Simulation summary

crystal & system & functional & remark & result \\
\hline
In-Ga-Zn oxide (amorphous, 3:2:1 metal atomic ratio) & O atom (bonded to 1 In, 1 Ga and 1 Zn; 3.56 Å from the defect) at an O vacancy (charge 0; the missing O was bonded to 3 In; nearest metals In at 1.9 Å, In at 1.9 Å, In at 2.5 Å, In at 3.0 Å and Ga at 3.4 Å) & DFT (r2SCAN) & not checked against measurements; a learned potential made the glass; with the core hole its sign may differ & initial-state O 1s binding energy relative to the average for oxygen in the defect-free film -0.27 eV; O 1s BE shift (initial state only, same atom, defective minus pristine) -0.17 eV \\
amorphous In-Ga oxide (In:Ga = 1:1) & O atom (bonded to 4 In; 2.83 Å from the defect) at an O vacancy with one H 2.6 Å away (charge -1; as H on metal; the missing O was bonded to 2 In and 1 Ga; the metals nearest to the vacant site are Ga at 1.6 Å, In at 1.9 Å, In at 2.0 Å, Ga at 3.6 Å and In at 3.7 Å) & DFT (r2SCAN) & not checked against measurements; a learned potential made the glass; metals trap two of the electrons, and in HSE06 such forms are almost never as stable as charge +1; without the cell's charged background, about 0.2 eV higher per unit of positive charge; with the core hole its sign may differ & initial-state O 1s binding energy relative to the average for oxygen in the defect-free film -0.04 eV; O 1s BE shift (initial state only, same atom, defective minus pristine) -0.18 eV \\
In-Ga-Zn oxide (amorphous, 2:3:1 metal atomic ratio) & O atom (bonded to 1 In and 2 Ga; 3.20 Å from the defect) at an O vacancy (charge 0; the missing O was bonded to 1 In and 2 Ga; nearest metals Ga at 1.6 Å, Ga at 1.6 Å, In at 2.3 Å, Ga at 3.5 Å and Ga at 3.8 Å) & DFT (r2SCAN) & not checked against measurements; a learned potential made the glass; with the core hole its sign may differ & initial-state O 1s binding energy relative to the average for oxygen in the defect-free film 0.23 eV; O 1s BE shift (initial state only, same atom, defective minus pristine) -0.14 eV \\
a-In-Zn-O (cation ratio In:Zn = 5:1) & O atom (bonded to 3 In; 2.37 Å from the defect) at an O vacancy holding two H (charge +2; as one H on metal and a hydroxyl; the missing O was bonded to 3 In; nearest metals In at 1.9 Å, In at 2.2 Å, In at 2.7 Å, In at 3.1 Å and In at 3.3 Å) & DFT (r2SCAN) & not checked against measurements; a learned potential made the glass; without the cell's charged background, about 0.2 eV higher per unit of positive charge; with the core hole its sign may differ & initial-state O 1s binding energy relative to the average for oxygen in the defect-free film -0.35 eV; O 1s BE shift (initial state only, same atom, defective minus pristine) 0.07 eV \\
a-Ga-Zn-O (cation ratio Ga:Zn = 5:1) & O atom (bonded to 2 Ga and 1 Zn; 3.76 Å from the defect) at an O vacancy (charge 0; the missing O was bonded to 3 Ga; nearest metals Ga at 1.5 Å, Ga at 1.6 Å, Ga at 2.8 Å, Ga at 3.1 Å and Ga at 3.7 Å) & DFT (r2SCAN) & not checked against measurements; a learned potential made the glass; with the core hole its sign may differ & initial-state O 1s binding energy relative to the average for oxygen in the defect-free film -0.20 eV; O 1s BE shift (initial state only, same atom, defective minus pristine) -0.10 eV \\
amorphous In-Ga-Zn oxide (In:Ga:Zn = 1:4:1) & O atom (bonded to 1 In and 2 Ga; 2.73 Å from the defect) at an O vacancy with one H 3.1 Å away (charge -1; as H on metal; the missing O was bonded to 3 Ga; the metals nearest to the vacant site are Ga at 1.6 Å, Ga at 2.3 Å, Ga at 2.6 Å, Ga at 3.0 Å and Zn at 3.2 Å) & DFT (r2SCAN) & not checked against measurements; a learned potential made the glass; it may ionize in a larger cell; metals trap two of the electrons, and in HSE06 such forms are almost never as stable as charge +1; includes a lasting rearrangement of the glass; without the cell's charged background, about 0.2 eV higher per unit of positive charge; with the core hole its sign may differ & initial-state O 1s binding energy relative to the average for oxygen in the defect-free film 0.07 eV; O 1s BE shift (initial state only, same atom, defective minus pristine) 0.17 eV \\
a-In-Ga-O (cation ratio In:Ga = 3:1) & O atom (bonded to 2 In and 2 Ga; 3.74 Å from the defect) at interstitial H (charge -1; as a hydroxyl; nearest metals In at 2.4 Å, Ga at 2.6 Å, In at 2.6 Å, In at 2.7 Å and In at 2.8 Å) & DFT (r2SCAN) & not checked against measurements; a learned potential made the glass; it may ionize in a larger cell; metals trap two of the electrons, and in HSE06 such forms are almost never as stable as charge +1; without the cell's charged background, about 0.2 eV higher per unit of positive charge; with the core hole its sign may differ & initial-state O 1s binding energy relative to the average for oxygen in the defect-free film -0.07 eV; O 1s BE shift (initial state only, same atom, defective minus pristine) 0.04 eV \\
amorphous Ga-Zn oxide (Ga:Zn = 1:2) & O atom (bonded to 2 Ga and 1 Zn; 2.81 Å from the defect) at interstitial H (charge -1; as H on metal; nearest metals Ga at 1.6 Å, Ga at 2.4 Å, Zn at 3.0 Å, Zn at 3.2 Å and Zn at 3.3 Å) & DFT (r2SCAN) & not checked against measurements; a learned potential made the glass; usually not the lowest form at this charge; includes a lasting rearrangement of the glass; without the cell's charged background, about 0.2 eV higher per unit of positive charge; with the core hole its sign may differ & initial-state O 1s binding energy relative to the average for oxygen in the defect-free film -0.03 eV; O 1s BE shift (initial state only, same atom, defective minus pristine) 0.08 eV \\
amorphous In2O3 & O atom (bonded to 3 In; 2.68 Å from the defect) at an O vacancy holding one H (charge +1; as H on metal; the missing O was bonded to 4 In; nearest metals In at 2.3 Å, In at 2.4 Å, In at 2.5 Å, In at 2.6 Å and In at 3.5 Å) & DFT (r2SCAN) & not checked against measurements; a learned potential made the glass; without the cell's charged background, about 0.2 eV higher per unit of positive charge; with the core hole its sign may differ & initial-state O 1s binding energy relative to the average for oxygen in the defect-free film -0.28 eV; O 1s BE shift (initial state only, same atom, defective minus pristine) 0.18 eV \\
In-Ga-Zn oxide (amorphous, 1:2:1 metal atomic ratio) & O atom (neighbours Ga at 1.81 Å (which has 4 O), Zn at 1.95 Å (4 O), In at 2.19 Å (6 O)), defect-free, quenched sample 7 & DFT (r2SCAN) & not checked against measurements; a learned potential made the glass & initial-state O 1s binding energy relative to the average for oxygen in the defect-free film -0.34 eV \\
a-In-Ga-O (cation ratio In:Ga = 2:1) & O atom (bonded to 2 In and 1 Ga; to 3 In and 1 Ga without the defect; 2.70 Å from the defect) at an O vacancy (charge +2; the missing O was bonded to 1 In and 2 Ga; nearest metals Ga at 2.1 Å, Ga at 2.2 Å, In at 2.3 Å, Ga at 3.2 Å and In at 3.5 Å) & DFT (r2SCAN) & not checked against measurements; a learned potential made the glass; without the cell's charged background, about 0.2 eV higher per unit of positive charge; with the core hole its sign may differ & initial-state O 1s binding energy relative to the average for oxygen in the defect-free film 0.19 eV; O 1s BE shift (initial state only, same atom, defective minus pristine) 0.29 eV \\
amorphous In-Ga oxide (In:Ga = 1:2) & O atom (bonded to 1 In and 2 Ga; 2.42 Å from the defect) at interstitial H (charge +1; as a hydroxyl; nearest metals Ga at 2.5 Å, In at 2.6 Å, Ga at 2.7 Å, Ga at 2.8 Å and In at 3.2 Å) & DFT (r2SCAN) & not checked against measurements; a learned potential made the glass; without the cell's charged background, about 0.2 eV higher per unit of positive charge; with the core hole its sign may differ & initial-state O 1s binding energy relative to the average for oxygen in the defect-free film 0.18 eV; O 1s BE shift (initial state only, same atom, defective minus pristine) 0.23 eV \\
InGaZnO4 (amorphous, low density, 5.24 g/cm³) & O atom (bonded to 2 In and 1 Zn; 2.86 Å from the defect) at interstitial H (charge +1; as a hydroxyl; nearest metals Zn at 2.5 Å, In at 2.7 Å, Zn at 3.0 Å, Zn at 3.1 Å and Ga at 3.4 Å) & DFT (r2SCAN) & not checked against measurements; a learned potential made the glass; includes a lasting rearrangement of the glass; without the cell's charged background, about 0.2 eV higher per unit of positive charge; with the core hole its sign may differ & initial-state O 1s binding energy relative to the average for oxygen in the defect-free film -0.71 eV; O 1s BE shift (initial state only, same atom, defective minus pristine) 0.33 eV \\
a-In-Zn-O (cation ratio In:Zn = 2:1) & O atom (bonded to 4 In; 2.93 Å from the defect) at an O vacancy holding two H (charge +2; as one H on metal and a hydroxyl; the missing O was bonded to 4 In; nearest metals In at 1.9 Å, In at 2.4 Å, In at 2.5 Å, In at 2.9 Å and Zn at 3.5 Å) & DFT (r2SCAN) & not checked against measurements; a learned potential made the glass; without the cell's charged background, about 0.2 eV higher per unit of positive charge; with the core hole its sign may differ & initial-state O 1s binding energy relative to the average for oxygen in the defect-free film 0.47 eV; O 1s BE shift (initial state only, same atom, defective minus pristine) 0.35 eV \\
In-Ga-Zn oxide (amorphous, 3:1:1 metal atomic ratio) & O atom (bonded to 4 In; 3.31 Å from the defect) at an O vacancy holding two H (charge 0; as two H on metals; the missing O was bonded to 1 In and 2 Ga; nearest metals Ga at 2.0 Å, Ga at 2.2 Å, In at 2.7 Å, In at 3.4 Å and In at 3.6 Å) & DFT (r2SCAN) & not checked against measurements; a learned potential made the glass; with the core hole its sign may differ & initial-state O 1s binding energy relative to the average for oxygen in the defect-free film 0.12 eV; O 1s BE shift (initial state only, same atom, defective minus pristine) 0.12 eV \\
amorphous Ga-Zn oxide (Ga:Zn = 1:5) & O atom (bonded to 1 Ga and 2 Zn; 2.65 Å from the defect) at an O vacancy holding one H (charge +1; as H on metal; the missing O was bonded to 1 Ga and 3 Zn; nearest metals Zn at 1.7 Å, Zn at 2.1 Å, Zn at 2.2 Å, Ga at 3.0 Å and Zn at 3.4 Å) & DFT (r2SCAN) & not checked against measurements; a learned potential made the glass; without the cell's charged background, about 0.2 eV higher per unit of positive charge; with the core hole its sign may differ & initial-state O 1s binding energy relative to the average for oxygen in the defect-free film -0.09 eV; O 1s BE shift (initial state only, same atom, defective minus pristine) 0.30 eV \\